formula & system & functional & remark & Arrhenius parameter E$_{a}$ for the forward rate constant at 250 °C [eV] & log10(A/s⁻¹) for the forward reaction at 250 °C & log10 of the forward rate coefficient in s⁻¹ at 250 °C & log10(k$_{rev}$/s⁻¹) at 250 °C & Arrhenius activation energy for product desorption into the gas phase at 250 °C [eV] & log₁₀ of the Arrhenius prefactor for desorption of the gaseous reaction product, in s⁻¹, at 250 °C \\
\hline
non-crystalline HfO$_{2}$ with 6.7 surface OH groups per square nanometer & reaction C6H13S* + H* → HexSH at a full inhibitor layer of hexanethiol (bound by HexSH + OH* → C6H13S* + H2O; 4.2 per nm²), 1.19 nm² cell & transition-state theory on r2SCAN+rVV10 & this method missed its lab check on layers' densities and losses; one patch of a glass that a learned potential made & 0.31 & 12.9 & 9.9 & 11.2 & 1.03 & 18.7 \\